Simulation summary

zb-AlN:Ca,Hf with Ca on 25% and Hf on 25% of cation sites, 0 GPa, Al$_{24}$Ca$_{12}$Hf$_{12}$N$_{48}$ quasirandom supercell, single configuration by r²SCAN+rVV10 → effective coordination number of Al 3.9, mean bond length of Al 1.922 Å, effective coordination number of Hf 3.9, mean bond length of Hf 2.050 Å, effective coordination number of Ca 3.9, mean bond length of Ca 2.294 Å